{"compound": "hexagonal LaPdBi intermetallic", "space_group": "P6_3mc", "method": "r2SCAN+rVV10", "crystal density [g cm⁻³]": 9.68, "decomposition energy (negative if stable) [meV per atom]": 43, "cohesive energy E_c [eV atom⁻¹]": 4.79, "density of states at the Fermi level [per eV per atom]": 0.07}
{"compound": "PbSi2O5", "space_group": "Pmn21", "method": "r2SCAN", "formation energy per atom [eV atom⁻¹]": -2.57}
{"compound": "NiSi2 on Si, type A, 1/3 B in plane 1, doped to 2.5 × 10²⁰ cm⁻³", "method": "PBEsol interface lineup with HSE06 bulk band edges including spin-orbit coupling", "Schottky barrier height for electrons [eV]": 0.873}
{"compound": "tetragonal YNiBeC (yttrium nickel beryllium carbide)", "space_group": "P4/nmm", "method": "r2SCAN", "crystal density [g cm⁻³]": 5.33, "decomposition energy (negative if stable) [meV per atom]": 212, "cohesive energy E_c [eV atom⁻¹]": 5.29, "density of states at the Fermi level [per eV per atom]": 0.46}
{"compound": "tetragonal BaScPb intermetallic", "space_group": "I4/mmm", "system": "face: (0 0 1)", "method": "r2SCAN+rVV10", "average surface energy of the equilibrium crystal shape [J/m²]": 0.60, "percentage of total facet area from the dominant form in the equilibrium morphology [%]": 50, "equilibrium morphology flatness": 2.39, "elongation of the equilibrium crystal habit": 1, "equilibrium morphology sphericity": 0.80, "ΔE_f (5 nm particle) [eV atom⁻¹]": -0.417}
{"compound": "tetragonal PrScGe (praseodymium scandium germanide)", "space_group": "I4/mmm", "system": "(001) surface", "method": "r2SCAN", "vacuum work function [eV]": 2.38}
{"compound": "orthorhombic Ca2Tl3Bi3 intermetallic", "space_group": "Pmmm", "system": "(112) surface", "method": "r2SCAN+rVV10", "E_surf [J/m²]": 0.48}
{"compound": "rhombohedral La6WO12 (lanthanum tungsten oxide)", "space_group": "R-3", "method": "HSE06", "calculated bandgap [eV]": 4.59}
{"compound": "orthorhombic NbPt intermetallic", "space_group": "Cmcm", "system": "(001) surface", "method": "PBE", "vacuum work function [eV]": 4.50}
{"compound": "orthorhombic Bi1 Cl1 Hg1 O2", "space_group": "Cmcm", "method": "r2SCAN+rVV10", "crystal density [g cm⁻³]": 8.81, "decomposition energy (negative if stable) [meV per atom]": 95, "cohesive energy E_c [eV atom⁻¹]": 3.05}
{"compound": "Al incorporated in Ge(001) at ε = +3% under I exposure with Δμ(I) = −0.4 eV", "method": "Our DFT code (LDA)", "chemical potential for surface clearing [eV]": -0.675, "average surface stress τ_avg [N/m]": -0.194, "distance in chemical potential to a phase boundary [eV]": 0.24, "E_seg [eV]": -0.198}
{"compound": "Cu on Rh(100), at 410 K and 0.05 ML/s", "method": "PBE", "terrace diffusion barrier E_d [eV]": 0.592, "step-descent barrier [eV]": 0.484}
{"compound": "tetragonal Ir3Ga intermetallic", "space_group": "I4/mmm", "system": "(101) surface", "method": "r2SCAN", "E_surf [J/m²]": 2.29}
{"compound": "half-Heusler lanthanum platinum bismuthide", "space_group": "F-43m", "system": "(210) surface", "method": "r2SCAN+rVV10", "E_surf [J/m²]": 1.14}
{"compound": "P-gold(I) bromide", "method": "r2SCAN+rVV10", "net magnetization [Bohr magnetons per atom]": 0.00}
{"compound": "orthorhombic Br2 Mo3 S6", "space_group": "Amm2", "method": "DD-r2SCANH with spin-orbit coupling", "calculated bandgap [eV]": 1.46}
{"compound": "Si, doped with 10^20.25 cm⁻³ Ga, grown at 1200 °C with 10^0 bar of hydrogen, annealed at 725 °C", "method": "HSE (25% exact exchange in Si, 33% in Ge) defect energies in mass action", "base-10 logarithm of the hole concentration per cm³": 20.25, "chemical-potential supersaturation [eV]": 0.115}
{"compound": "ZrSi2-type hafnium digermanide", "method": "r2SCAN", "net magnetization [Bohr magnetons per atom]": 0.00}
{"compound": "Se dopant in Al31Ga17N48", "method": "HSE (32% exact exchange)", "mixing energy with respect to the strain-free binaries [meV per cation]": 10}
{"compound": "AlInAs2 with its cation plane in contact with +1% strained germanium", "method": "PBEsol", "magnitude of the barrier strain [%]": 2.54}
{"compound": "hexagonal NiCuBe6 intermetallic", "space_group": "P-6m2", "method": "PBE", "crystal density [g cm⁻³]": 4.21, "decomposition energy (negative if stable) [meV per atom]": 58, "cohesive energy E_c [eV atom⁻¹]": 4.00, "density of states at the Fermi level [per eV per atom]": 0.29}
{"compound": "Rb2SrHgF6", "space_group": "P21/c", "method": "LDA", "net magnetization [Bohr magnetons per atom]": 0.00}
{"compound": "Si: silicon with 2 Si removed, in charge state −1, structure 7d6bc2", "method": "Our DFT code (PBEsol)", "net change in energy since the start [eV]": -0.84}
{"compound": "tetragonal C1 Si2 U1 W2", "space_group": "P4/mmm", "method": "r2SCAN", "remark": "the magnetic order is undecided", "site magnetic moment (max.) [Bohr magnetons]": 1.98, "saturation magnetic polarisation J_s [T]": 0.28, "modulus of the electron spin polarization P(E_F) [%]": 46, "FM stabilisation energy against the most favourable competing order [meV per magnetic atom]": 2}
{"compound": "monoclinic disodium cyanamide (Na2CN2)", "space_group": "C2/m", "method": "r2SCAN", "volume [Å^3/atom]": 12.8}
{"compound": "monoclinic CaLa2PtGe2 (calcium lanthanum platinum germanide)", "space_group": "P2_1/m", "method": "r2SCAN", "crystal density [g cm⁻³]": 6.90, "decomposition energy (negative if stable) [meV per atom]": 50, "cohesive energy E_c [eV atom⁻¹]": 4.89, "density of states at the Fermi level [per eV per atom]": 0.33}
{"compound": "corundum-type gallium(III) oxide", "system": "(10-11) surface", "method": "r2SCAN", "E_surf [J/m²]": 1.62}
{"compound": "tetragonal La3Au4Ge4 (lanthanum gold germanide)", "space_group": "P-4m2", "method": "r2SCAN", "net magnetization [Bohr magnetons per atom]": 0.00}
{"compound": "triclinic Re1 Se1 Te1", "space_group": "P-1", "system": "hydrogen at an interstitial site (H_i)", "method": "the study of a defect (r2SCAN+rVV10, against HSE06's band edges)", "E_f(defect) at E_F = (E_V + E_C)/2 for the most favorable chemical potentials [eV]": 1.43}
{"compound": "tetragonal CuGa intermetallic", "space_group": "P4/mmm", "method": "r2SCAN", "calculated bandgap [eV]": 0.00}
{"compound": "crystal of CuInSe2 grown at anion share 0.8, copper share 0.5 and a temperature of 450 °C, with zinc doping of 10^18 per cm³", "method": "VASP (PBEsol)", "base-10 logarithm of the hole concentration per cm³": 20.55, "acceptor energy level [eV]": 0.0386, "log₁₀(solubility/cm⁻³)": 21.05, "chemical-potential supersaturation [eV]": -0.440}
{"compound": "tetragonal Ba2 O1 Te1", "space_group": "P4/nmm", "method": "r2SCAN", "crystal density [g cm⁻³]": 5.37, "decomposition energy (negative if stable) [meV per atom]": -46, "cohesive energy E_c [eV atom⁻¹]": 4.78}